At the r2SCAN+rVV10 level, an isolated slab with 8 metal-atom layers built from bulk ferroelectric Pca21 Hf0.5Zr0.5O2 in the (011) orientation ([001] polar axis, layer-by-layer Hf/Zr ordering, biaxial strain ε = -3%, adsorbate-free) (remark: not checked against measurements; it may have no barrier to the lower form; only metastable) shows an avg. cation Bader charge, cation layer no. 7 from positive polar face of 2.65 e and an avg. cation Bader charge, cation layer no. 8 from positive polar face of 2.60 e.

According to r2SCAN+rVV10, a free-standing (10-10) film of 8 cation layers cut from hexagonal (P-3m1) La2O3 (indexed on a 3.9 × 3.9 × 6.1 Å cell, bare) (remark: not checked against measurements) has an average Bader charge on the cations of cation plane 7, counting from the surface of higher vacuum energy of 2.08 e and an average Bader charge on the cations of cation plane 8, counting from the surface of higher vacuum energy of 2.05 e.